Simulation summary

* NaInTe2 (Ibam): r²SCAN calculated density 5.07 g/cm^3, cohesion energy 2.75 eV per atom
* Tb6AuTe5 (C2/m): r²SCAN calculated density 8.44 g/cm^3, signed distance to the hull of all other phases (positive above) -32 meV atom⁻¹, D(EF) 0.27 per eV per atom
* ZrMo2O8 (C2/m, #12): DD-r2SCANH with spin-orbit coupling calculated band gap 5.21 eV
* CuPtPSe2 (Cmc21, #36), neutral copper vacancy (V_Cu), Cu-rich: r²SCAN formation energy 0.24 eV
* ThCr2Si2-type LaPd2As2 (104) surface: r²SCAN surface formation energy 0.78 J/m^2
* HfTi2N3 (P-3m1, #164): r²SCAN atomic volume 10.3 Å³ per atom
* TiNbN2 (P4/mmm, #123): r2SCAN+rVV10 calculated density 6.94 g/cm^3, signed distance to the hull of all other phases (positive above) 116 meV atom⁻¹, cohesion energy 6.92 eV per atom, D(EF) 0.43 per eV per atom
* Sc15RhC8 (P3m1, #156): r²SCAN atomic volume 17.5 Å³ per atom
* PbFCl-type LaSeF (P4/nmm): r²SCAN mean specific surface energy of the Wulff polyhedron 0.60 J/m^2, dominant facet family's share of the equilibrium crystal shape (ECS) area 52 %, flatness of the equilibrium crystal shape 1.409, elongation of the equilibrium crystal shape 1, sphericity of the Wulff shape 0.90, energy of formation for a particle 5 nanometres in size -3.235 eV per atom
* Hf2TiC2 (Fddd, #70): r2SCAN+rVV10 calculated density 10.23 g/cm^3, signed distance to the hull of all other phases (positive above) 27 meV atom⁻¹, cohesion energy 7.66 eV per atom, D(EF) 0.41 per eV per atom
* MgSeO4 (Cmcm): r2SCAN+U+rVV10 E_f -1.65 eV per atom; vs measured: MgSeO4 (phase not stated): formation enthalpy = -968.04 kJ/mol (298 K)
* Cu2Al2Te3Se (C2, #5): r2SCAN+rVV10 calculated density 5.23 g/cm^3, signed distance to the hull of all other phases (positive above) 13 meV atom⁻¹, cohesion energy 3.72 eV per atom
* Lu11Y12HfO26(O2)11 (P1, #1): r²SCAN atomic volume 12.5 Å³ per atom
* Cr3Ni12Zn (P4/mmm, #123): PBEsol (remark: the magnetic order is undecided) net magnetic moment μ 0.29 Bohr magnetons per atom
* ThFe2Ge2 (I4/mmm, #139), no spin: r²SCAN E_f -0.29 eV per atom
* chalcopyrite AgInS2: the study of doping limits (r2SCAN, against HSE06's band edges) EF − EV at the p-type doping limit 0.08 eV, n-type dopability limit below the conduction-band minimum (CBM) -0.19 eV